Calculated properties

amorphous In-Ga-O with In:Ga = 1:5, O atom (bonded to 3 Ga; 3.25 Å from the defect) at an O vacancy holding two H (charge 0; as two H on metals; the missing O was bonded to 3 Ga; nearest metals Ga at 2.0 Å, Ga at 2.0 Å, Ga at 2.5 Å, Ga at 3.2 Å and Ga at 3.6 Å) by r2SCAN (remark: not checked against measurements; a learned potential made the glass; with the core hole its sign may differ) -> initial-state chemical shift of the O 1s binding energy from its mean in the defect-free film -0.35 eV, initial-state contribution to the O 1s binding energy shift, referenced to the same atom with no defect present -0.06 eV